Computed values

r²SCAN gives HfOs on InGaAs2(001) an interface energy of 0.72 J/m².